Computed values

[HSE06-D3(BJ)//r²SCAN+rVV10 with a ωB97M-V cluster correction] α-quartz SiO2(0001) (bare, siloxane-bridged surface, no silanols), etch step (*O)2SiF2 + HF(g) + NH3(g) → (*O)SiF3 + *OH + NH3(g) (HF breaking the Si-O back bond, with NH3 as the proton's relay; once the site has reacted with 2 HF), simulation cell of 1.44 nm² (remark: not checked against measurements; a better way to the gas may need less): desorption energy of the gaseous product = 0.72 eV